First-principles data

We ran DFT (LDA) on the $\mathrm{Ag_{Pb}}$ defect in massicot (lead(II) oxide) (1/16 substitution) and found that its total magnetic moment per cell is 1 μB and its largest single-site spin moment (m$_{max}$) is 0.294 μB.
When the $\mathrm{In_{Fe}}$ defect in calcite-type iron borate (space group R$\bar{3}$c) (1/8 substitution) is calculated with PBEsol+U, the total magnetic moment per cell is 5 μB and the largest single-site spin moment (m$_{max}$) is 4.249 μB.
We ran SCAN on Sr substituting for K in KNaSe (space group F-43m) (25% Sr) (remark: doubtful) and found that its total magnetic moment per cell is 0.481 μB and its largest single-site spin moment (m$_{max}$) is 0.016 μB.
We ran DFT-PBEsol on the $\mathrm{Ba_{Lu}}$ defect in LuYO$_{3}$ (space group P3m1) (1-in-6 doping, with +1% equibiaxial strain parallel to (0001)) and found that its total magnetic moment per cell is 0.939 μB and its largest single-site spin moment (m$_{max}$) is 0.106 μB.
When the $\mathrm{Zn_{Al}}$ defect in CuAu-ordered AlGaN$_{2}$ (1/8 substitution) is calculated with DFT-PBE (remark: doubtful), the total magnetic moment per cell is 0.323 μB and the largest single-site spin moment (m$_{max}$) is 0.035 μB.
When the $\mathrm{Sn_{Al}}$ defect in Al$_{4}$As$_{3}$P (space group P$\bar{4}$3m) (1/16 substitution) is calculated with r²SCANh (remark: doubtful), the total magnetic moment per cell is 0.000 μB and the largest single-site spin moment (m$_{max}$) is 0.000 μB.
We ran DFT-r2SCAN on the $\mathrm{Ba_{Na}}$ defect in NaNbSe$_{2}$ (space group P6$_{3}$/mmc) (biaxial ε$_{∥}$ = +1.2% on (0001), 25% Ba) (remark: doubtful) and found that its total magnetic moment per cell is 0.125 μB and its largest single-site spin moment (m$_{max}$) is 0.021 μB.
We ran DFT (LDA) on the $\mathrm{N_{O}}$ defect in bismuth oxyselenide (Bi$_{2}$O$_{2}$Se) (space group I4/mmm) (1/10 substitution) (remark: doubtful: the moment doesn't fit the electron count, so bands are partly filled on this k-mesh) and found that its total magnetic moment per cell is 0.858 μB and its largest single-site spin moment (m$_{max}$) is 0.111 μB.
When the $\mathrm{Te_{Br}}$ defect in Na$_{4}$Br$_{3}$Cl (space group Pm$\bar{3}$m) (x_Te = 8.33%) is calculated with rVV10, the total magnetic moment per cell is 1 μB and the largest single-site spin moment (m$_{max}$) is 0.387 μB.
We ran DFT (LDA) on the $\mathrm{C_{N}}$ defect (site 2 of 4) in α-germanium nitride (1/16 substitution) (remark: doubtful) and found that its total magnetic moment per cell is 0.333 μB and its largest single-site spin moment (m$_{max}$) is 0.146 μB.
We ran PBE+D3 on a neutral Al vacancy (next to 1 Al and 3 Se) in a sheet of Al2SeS (36-atom cell) and found that its total magnetic moment per cell is 0.995 μB and its largest single-site spin moment (m$_{max}$) is 0.066 μB.
When the $\mathrm{Va_{Al}}^{×}$ defect (next to 2 As and 2 P) in GaAl$_{2}$PAs$_{2}$ (space group Cm) (cell size N$_{atoms}$ = 36) is calculated with r²SCAN+D4 (remark: doubtful: the moment doesn't fit the electron count, so bands are partly filled on this k-mesh), the total magnetic moment per cell is 1.556 μB and the largest single-site spin moment (m$_{max}$) is 0.247 μB.
When the $\mathrm{Ag_{Pb}}$ defect (site 2 of 2) in Pb$_{2}$HfTiO$_{6}$ (space group R3m) (x_Ag = 25%) is calculated with revTPSS, the total magnetic moment per cell is 1 μB and the largest single-site spin moment (m$_{max}$) is 0.336 μB.
When a neutral Cd-on-Cr antisite in spinel CdCr2Se4 (space group Fd-3m) (28-atom cell) is calculated with revTPSS, the total magnetic moment per cell is 20.02 μB and the largest single-site spin moment (m$_{max}$) is 3.045 μB.
When Zn substituting for Ga in a sheet of InGaTe2 (1 in 9) is calculated with PBEsol+D3 (remark: doubtful: a missing or small moment may come from starting with too little spin, or none), the total magnetic moment per cell is 0.000 μB and the largest single-site spin moment (m$_{max}$) is 0.000 μB.
When a neutral In vacancy in a sheet of InS (36-atom cell) is calculated with DFT-PBE (remark: doubtful), the total magnetic moment per cell is 0.932 μB.
We ran DFT-PBE on the $\mathrm{As_{Te}}$ defect (site 3 of 3) in a sheet of Al$_{2}$TeSe (x_As = 16.7%) and found that its total magnetic moment per cell is 1 μB and its largest single-site spin moment (m$_{max}$) is 0.214 μB.
When the $\mathrm{C_{N}}$ defect (site 2 of 2) in beta-silicon nitride (x_C = 12.5%) is calculated with DFT-r2SCAN, the total magnetic moment per cell is 1 μB and the largest single-site spin moment (m$_{max}$) is 0.400 μB.
We ran DFT-PBEsol on the $\mathrm{C_{N}}$ defect (site 1 of 3) in In$_{2}$B$_{3}$N$_{5}$ (space group Imm2) (x_C = 10%) (remark: doubtful) and found that its total magnetic moment per cell is 0.301 μB and its largest single-site spin moment (m$_{max}$) is 0.059 μB.
We ran DFT-r2SCAN on the $\mathrm{Al_{Ge}}$ defect (site 3 of 3) in Ge$_{3}$Si$_{3}$N$_{8}$ (space group Pm) (1/6 substitution) (remark: doubtful: the moment doesn't fit the electron count, so bands are partly filled on this k-mesh) and found that its total magnetic moment per cell is 0.757 μB and its largest single-site spin moment (m$_{max}$) is 0.204 μB.
When the $\mathrm{Va_{S}}^{×}$ defect (next to 3 Hf) in HfZrS$_{4}$ (space group P$\bar{3}$m1) (cell size N$_{atoms}$ = 24) is calculated with SCAN (remark: doubtful: the moment doesn't fit the electron count, so bands are partly filled on this k-mesh), the total magnetic moment per cell is 1.444 μB and the largest single-site spin moment (m$_{max}$) is 0.216 μB.
When the $\mathrm{Sb_{Sn}}$ defect (4-fold site) in GeSn$_{5}$N$_{8}$ (space group F$\bar{4}$3m) (x_Sb = 20%) is calculated with LDA (VWN) (remark: doubtful), the total magnetic moment per cell is 0.000 μB and the largest single-site spin moment (m$_{max}$) is 0.000 μB.
When a neutral In vacancy (next to 1 As and 3 Sb) in In5P2AsSb2 (space group Cm) (30-atom cell) is calculated with DFT-r2SCAN (remark: doubtful: the moment doesn't fit the electron count, so bands are partly filled on this k-mesh), the total magnetic moment per cell is 0.777 μB and the largest single-site spin moment (m$_{max}$) is 0.142 μB.
When the $\mathrm{Va_{Sc}}^{×}$ defect (site 2 of 3) in YSc$_{3}$Al$_{2}$N$_{6}$ (space group P3m1) (cell size N$_{atoms}$ = 48) is calculated with DFT-r2SCAN (remark: doubtful: the moment doesn't fit the electron count, so bands are partly filled on this k-mesh), the total magnetic moment per cell is 1.871 μB and the largest single-site spin moment (m$_{max}$) is 0.193 μB.
When a neutral S-on-Li antisite in LiAlS2 (space group P3m1) (36-atom cell) is calculated with WC (remark: doubtful: the moment doesn't fit the electron count, so bands are partly filled on this k-mesh), the total magnetic moment per cell is 0.740 μB and the largest single-site spin moment (m$_{max}$) is 0.059 μB.
We ran PW91 on the $\mathrm{As_{Te}}$ defect in Cd$_{5}$S$_{3}$SeTe (space group R3m) (1/4 substitution) (remark: doubtful: the moment doesn't fit the electron count, so bands are partly filled on this k-mesh) and found that its total magnetic moment per cell is 0.556 μB and its largest single-site spin moment (m$_{max}$) is 0.207 μB.
When a neutral Ni vacancy (16-fold site) in AuBe5-type ZrNi5 (space group F-43m) (24-atom cell) is calculated with DFT-PBE, the total magnetic moment per cell is 0.566 μB and the largest single-site spin moment (m$_{max}$) is 0.099 μB.
When the $\mathrm{F_{O}}$ defect (next to 4 Be) in Be$_{3}$CuO$_{4}$ (space group Amm2) (1/16 substitution) is calculated with DFT-r2SCAN, the total magnetic moment per cell is 3 μB and the largest single-site spin moment (m$_{max}$) is 0.536 μB.
When the $\mathrm{P_{B}}^{×}$ defect (4-fold site) in B$_{2}$NP (space group P3m1) (cell size N$_{atoms}$ = 36) is calculated with PBE+D2, the total magnetic moment per cell is 0.004 μB and the largest single-site spin moment (m$_{max}$) is 0.001 μB.
We ran DFT-PBEsol on the $\mathrm{Zr_{Nb}}$ defect in NbV$_{2}$MoO$_{6}$ (space group R3) (1/4 substitution) (remark: doubtful) and found that its total magnetic moment per cell is 10.93 μB and its largest single-site spin moment (m$_{max}$) is 1.681 μB.
We ran vdW-DF-C09 on a neutral Cd vacancy in CdSnF6 (space group R-3) (32-atom cell) and found that its total magnetic moment per cell is 2 μB and its largest single-site spin moment (m$_{max}$) is 0.226 μB.
When Sc substituting for Ti (site 1 of 2) in Ti2Si3C5 (space group P3m1) (1 in 6) is calculated with DFT-PBEsol (remark: doubtful), the total magnetic moment per cell is 0.441 μB and the largest single-site spin moment (m$_{max}$) is 0.058 μB.